Computed values

According to PBEsol, the band of the O-C stretch of CH3 bonded to O (mixed with the Si-O stretch of O bonded to C and Si; 3 modes per cell) at the reacting site after the step O-H* + Si(nPr)(OMe)3 → O-Si(OMe)3* + C3H8 on SiO2 (amorphous, surface OH: 4.1 nm⁻²) (1.5 nm² cell) (remark: not checked against measurements; one small patch, and a learned potential made the glass; the product may have lower forms; rough, from few k-points) has an infrared intensity (per cell, summed over both in-plane directions) of 890 km/mol.
At the PBEsol level, the band of the antisymmetric deformation of CH3 bonded to Ge (2 modes per cell) at the reacting site after the step GeH3CH3(g) → GeH2CH3* + H* (at the two atoms of one dimer (bare Si and bare Si)) on clean Si(001)-2×1 (2.4 nm² cell) (remark: not checked against measurements; the product may have lower forms) shows an infrared intensity (per cell, field normal to the surface) of 4.6 km/mol.
According to r2SCAN+rVV10, the band of the antisymmetric Si-N stretch of NH2 bonded to two Si (one mode per cell) at the reacting site before the step N-MoCl4* + NH3 → N-MoCl3(NH2)* + HCl (earlier: MoCl5 binds at N-H and loses Cl as HCl; one surface proton had also moved) on β-Si3N4(0001) (NH2: 6.0 nm⁻², NH: 6.0 nm⁻²) (1.5 nm² cell) (remark: not checked against measurements; less sure, as it couples to atoms that were held) has an infrared intensity (per cell, field normal to the surface) of 0.6 km/mol.